{"formula": "gas-phase reaction SiH2(PH3) → SiH2 + PH3", "xc": "a collision-limit estimate on ωB97M(2)//PBE0-D3(BJ)", "remark": "not checked against measurements", "upper-limit estimate of log10(k∞ / s⁻¹) at T = 200 °C": 6.3, "upper-limit estimate of log10(k∞ / s⁻¹) at T = 300 °C": 8.1, "upper-limit estimate of log10(k∞ / s⁻¹) at T = 400 °C": 9.3}
{"formula": "gas-phase reaction GaEt3(NMe3) → GaEt3 + NMe3", "xc": "a collision-limit estimate on ωB97M(2)//PBE0-D3(BJ)", "remark": "not checked against measurements", "upper-limit estimate of log10(k∞ / s⁻¹) at T = 200 °C": 9.1, "upper-limit estimate of log10(k∞ / s⁻¹) at T = 300 °C": 10.7, "upper-limit estimate of log10(k∞ / s⁻¹) at T = 400 °C": 11.8}
{"formula": "the gas-phase reaction Zr(allyl)Cl3 → ZrCl3 + allyl", "xc": "a collision-limit estimate on r2SCAN-D4//PBE0-D3(BJ)", "remark": "not checked against measurements", "upper-limit estimate of log10(k∞ / s⁻¹) at T = 200 °C": -8.7, "upper-limit estimate of log10(k∞ / s⁻¹) at T = 300 °C": -4.0, "upper-limit estimate of log10(k∞ / s⁻¹) at T = 400 °C": -0.6}
{"formula": "gas-phase reaction [InBr]2 → 2 InBr", "xc": "a collision-limit estimate on ωB97M-V//PBE0-D3(BJ)", "remark": "not checked against measurements", "upper-limit estimate of log10(k∞ / s⁻¹) at T = 200 °C": 7.3, "upper-limit estimate of log10(k∞ / s⁻¹) at T = 300 °C": 8.9, "upper-limit estimate of log10(k∞ / s⁻¹) at T = 400 °C": 10.1}
{"formula": "gas-phase reaction GaCl2(NHtBu) → GaCl2 + NHtBu", "xc": "a collision-limit estimate on CCSD(T)//PBE0-D3(BJ)", "remark": "not checked against measurements", "upper-limit estimate of log10(k∞ / s⁻¹) at T = 200 °C": -19.3, "upper-limit estimate of log10(k∞ / s⁻¹) at T = 300 °C": -12.5, "upper-limit estimate of log10(k∞ / s⁻¹) at T = 400 °C": -7.8}
{"formula": "gas-phase reaction [LiMe]2 → 2 LiMe", "xc": "a collision-limit estimate on ωB97M-V//PBE0-D3(BJ)", "remark": "not checked against measurements", "upper-limit estimate of log10(k∞ / s⁻¹) at T = 200 °C": -3.3, "upper-limit estimate of log10(k∞ / s⁻¹) at T = 300 °C": 0.2, "upper-limit estimate of log10(k∞ / s⁻¹) at T = 400 °C": 2.6}
{"formula": "gas-phase reaction AlMe2Ph → AlMe2 + Ph", "xc": "a collision-limit estimate on r2SCAN-D4//PBE0-D3(BJ)", "remark": "not checked against measurements", "upper-limit estimate of log10(k∞ / s⁻¹) at T = 200 °C": -20.9, "upper-limit estimate of log10(k∞ / s⁻¹) at T = 300 °C": -13.9, "upper-limit estimate of log10(k∞ / s⁻¹) at T = 400 °C": -9.0}
{"formula": "gas-phase reaction GeCl3(Me-amd) → GeCl2(Me-amd) + Cl", "case": "Me-amd: N,N'-dimethylacetamidinato", "xc": "a collision-limit estimate on r2SCAN-D4//PBE0-D3(BJ)", "remark": "not checked against measurements", "upper-limit estimate of log10(k∞ / s⁻¹) at T = 200 °C": -21.5, "upper-limit estimate of log10(k∞ / s⁻¹) at T = 300 °C": -14.7, "upper-limit estimate of log10(k∞ / s⁻¹) at T = 400 °C": -9.9}